DFT results

Compound  Case  Functional  Remark  Result
surface reaction CO2(a) → CO(a) + O(a) on Rh(211) at a pre-existing CO coverage of 9.4 nm⁻²  supercell area of 1.07 nm²  harmonic transition-state theory on r2SCAN+rVV10//rev-vdW-DF2  the same calculation in rev-vdW-DF2 missed its lab check on clean surfaces' barriers; the slab's lower magnetic state isn't used  log10(k1/s⁻¹), forward step, T = 200 °C -1.5; log10(k1/s⁻¹), forward step, T = 300 °C 0.7; log10(k1/s⁻¹), forward step, T = 400 °C 2.2; log10 of the reverse rate coefficient in s⁻¹ per surface site at 300 °C, for unit coverages of the reacting species 3.7; log10 of the reactive uptake coefficient at 300 °C, excluding site blocking by the layer -11.4
the reaction Ir(Me-amd)(CO)2* → Ir(Me-amd)(CO)* + CO* on Ir(111) precovered with 11.2 Al per nm²  1.61 nm² cell, Me-amd: N,N'-dimethylacetamidinate  harmonic transition-state theory on optB88-vdW//rev-vdW-DF2  the same calculation in rev-vdW-DF2 missed its lab check on clean surfaces' barriers; the surface itself rearranges; an adsorbed state may be short-lived; the barrier may be far too high, as the path may not begin at the reactant's lowest pose; the search may have missed a lower arrangement of the layer; may be too fast, as any rise to the separated fragments isn't counted  log10(k1/s⁻¹), forward step, T = 200 °C -3.4; log10(k1/s⁻¹), forward step, T = 300 °C -0.4; log10(k1/s⁻¹), forward step, T = 400 °C 1.8